Simulation summary

Calculations on AgAu3O4 (space group P1) with SevenNet-0 (machine-learned potential) yield a K0 of 40 GPa.
With EAM (force field), we obtain for Co3Cu2 (space group R-3m, No. 166) a K0 of 147 GPa.
With PET-OMat-S (machine-learned potential), we obtain for Mn2Pb3Se3Te2 (space group R-3m, No. 166) a K0 of 47 GPa.
With HSE06, we obtain for Ag4Sc5Tl (space group P4/mmm, No. 123) a K0 of 82 GPa.
Calculations on Co3Fe3Mn2 (space group R-3m, No. 166) with PET-OMat-S (machine-learned potential) yield a K0 of 115 GPa.
With SevenNet-l3i5 (machine-learned potential), we obtain for PbS4Tl2Zn2 (space group C2/m, No. 12) a K0 of 26 GPa.
Calculations on Al2NiRu (space group P4/mmm, No. 123) with PBEsol yield a K0 of 192 GPa.
With PET-OMat-S (machine-learned potential), we obtain for Ag2AlTi (space group P4/mmm, No. 123) a K0 of 102 GPa.
Calculations on GaInMgO4 (space group R3m, No. 160) with PBEsol yield a K0 of 159 GPa.
With PBEsol, we obtain for AgV7 (space group Im-3m, No. 229) a K0 of 193 GPa.
Calculations on ordered Ba0.5Sr0.5AgP (space group P-3m1, No. 164) with LDA yield a K0 of 71 GPa.
With EAM (force field), we obtain for Al2MgPt5 (space group I4/mmm, No. 139) (remark: doubtful: it relaxed to a cell whose proportions differ from the given one's by over 8%) a K0 of 212 GPa.
With rev-vdW-DF2, we obtain for HT-CCuN (constrained to the AgCN lattice) a K0 of 9 GPa.
Calculations on LaMg2O6Ta (space group R3, No. 146) with r2SCAN yield a K0 of 132 GPa.
With r2SCAN, we obtain for CoPt3 (space group Pm-3m) a K0 of 244 GPa.
With HSE12s, we obtain for Cu3Au-type HfPt3 a K0 of 253 GPa.
Calculations on Lu2Se7Si2 (space group C2/m, No. 12) with r2SCAN yield a K0 of 53 GPa.
Calculations on Ir4Ru5 (space group I4/mmm) with PET-OMat-S (machine-learned potential) yield a K0 of 312 GPa.
With PBEsol, we obtain for BaCuGa2 (space group Cmcm, No. 63) a K0 of 53 GPa.
Calculations on CrMnMo2 (space group Fm-3m, No. 225) with MACE-MPA-0 (machine-learned potential) yield a K0 of 262 GPa.
Calculations on FePt2Co6 (space group C2/m) with MACE-MPA-0 (machine-learned potential) yield a K0 of 200 GPa.
With HSE06, we obtain for LaPdSi2 (space group Cmcm, No. 63) a K0 of 114 GPa.
With PET-MAD-S 1.6 (machine-learned potential), we obtain for NSnY2 (space group P63/mmc, No. 194) a K0 of 95 GPa.
Calculations on AuAg (space group I41/amd) (started as Fddd) with r2SCAN yield a K0 of 128 GPa.